Computed values

## La5Pd4S (Immm), spin-orbit: if heavy
linear response in r2SCAN results
r2SCAN electron-phonon coupling constant λ including any spin-orbit correction: 0.59

## trigonal InMoN2 (P3m1), spin-orbit: if heavy
linear response in r2SCAN results
r2SCAN electron-phonon coupling constant λ including any spin-orbit correction: 0.63

## trigonal CaGa4NaP4 (P-3m1), spin-orbit: if heavy
linear response in r2SCAN results
r2SCAN electron-phonon coupling constant λ including any spin-orbit correction: 0.55

## beta-MoB (Cmcm), spin-orbit: if heavy
linear response in r2SCAN results
r2SCAN electron-phonon coupling constant λ including any spin-orbit correction: 0.58

## Nb5BeSi2 (I4/mcm), spin-orbit: if heavy
linear response in r2SCAN results
r2SCAN electron-phonon coupling constant λ including any spin-orbit correction: 0.77

## orthorhombic Ba3Pd2S (Cmmm), spin-orbit: if heavy
linear response in r2SCAN results
r2SCAN electron-phonon coupling constant λ including any spin-orbit correction: 0.15

## cubic GaOSc3 (Pm-3m), spin-orbit: if heavy
linear response in r2SCAN results
r2SCAN electron-phonon coupling constant λ including any spin-orbit correction: 0.38

## Ti2RuRh (Fm-3m), spin-orbit: if heavy
linear response in r2SCAN results
r2SCAN electron-phonon coupling constant λ including any spin-orbit correction: 0.75

## orthorhombic B6CoMgNb (Pmma), spin-orbit: if heavy
linear response in r2SCAN results
r2SCAN electron-phonon coupling constant λ including any spin-orbit correction: 0.36

## orthorhombic NTiZr2 (Immm)
linear response in r2SCAN results
r2SCAN electron-phonon coupling constant λ including any spin-orbit correction: 0.36

## trigonal Ag3Cs7 (P-3m1), spin-orbit: if heavy
linear response in r2SCAN results
remark: relaxed again to a volume 9% larger than its try's
r2SCAN electron-phonon coupling constant λ including any spin-orbit correction: 0.15

## Ti2NbGaH (P4/mmm), spin-orbit: if heavy
linear response in r2SCAN results
r2SCAN electron-phonon coupling constant λ including any spin-orbit correction: 1.29